Q: What does PBEsol ΔSCF on r2SCAN+rVV10 geometries give for a surface Ti atom (bonded to 5 N, and to N of the adsorbate; 0.2 Å below the adsorbate-free surface's top heavy atom) beside reacted trisilylamine (rearranged) on clean TiN(100) (surface concentration Γ = 0.86 nm⁻²) (remark: its lab check passed, but had no case like this; its calibration, in a metal, may not carry over; other products may be lower)?
A: The core-level Ti 2p3/2 binding energy (from the Fermi level, calibrated to one measured line) is 454.62 eV.

Q: What does r2SCAN ΔSCF give for a Ti atom (bonded to 6 N at 2.11 to 2.15 Å; 4.3 Å into the electrode from the electrode's outer plane) in a stack of amorphous HfO2 between TiN(001) electrodes with 5.2 more O per nm² (remark: atoms' shifts narrowly missed their lab check; one small model of the interface; the stack has a lower, rebuilt form)?
A: The core-level Ti 2p3/2 binding energy (from the Fermi level, calibrated to one measured line) is 455.07 eV and the core-level Ti 2p binding-energy shift (relative to the mean line inside the electrode) is 0.01 eV.

Task: estimate the RPBE ΔSCF on r2SCAN+rVV10 geometries result for a surface Ti atom (bonded to 8 Si, and to P of the adsorbate; level with the adsorbate-free surface's top heavy atom) beside intact adsorbed PH3 on bare C54-TiSi2(001) (coverage 0.64 per nm²) (remark: its lab check passed, but had no case like this; the thin slab distorts; the surface is metastable, as it has a lower form; its calibration, in a metal, may not carry over; at best metastable, as a reacted form is lower).
Answer: core-level Ti 2p3/2 binding energy (from the Fermi level, calibrated to one measured line) 453.72 eV

Q: What does LAK ΔSCF on r2SCAN geometries give for a Ti atom (bonded to 1 O at 1.93 Å and 5 N at 2.06 to 2.24 Å; in the electrode's outer plane) in a stack of TiN(001)/m-ZrO2(010)/TiN(001) (+5.5 O/nm²) (remark: atoms' shifts narrowly missed their lab check; one small model of the interface)?
A: The core-level Ti 2p3/2 binding energy (from the Fermi level, calibrated to one measured line) is 455.85 eV and the core-level Ti 2p binding-energy shift (relative to the mean line inside the electrode) is 0.93 eV.

Q: What does HSE06 ΔSCF on r2SCAN+rVV10 geometries give for fluorinated anatase TiO2(101), with 5.2 terminal F and 5.2 bridging F per nm² (remark: its lab check passed, but had no case like this; its calibration, in a metal, may not carry over)?
A: The core-level Ti 2p3/2 binding energy (interior line, about 8 Å deep, from the vacuum level, calibrated to one measured line) is 465.60 eV.

Task: estimate the PBEsol ΔSCF on r2SCAN+rVV10 geometries result for a Ti atom (bonded to 4 Br, and to 3 Cu of the surface) of intact adsorbed TiBr4 on bare Cu(111) slab (surface concentration Γ = 1.14 nm⁻²) (remark: its lab check passed, but had no case like this; its calibration, in a metal, may not carry over; less sure for a transition metal in a compound).
Answer: core-level Ti 2p3/2 binding energy (from the Fermi level, calibrated to one measured line) 454.79 eV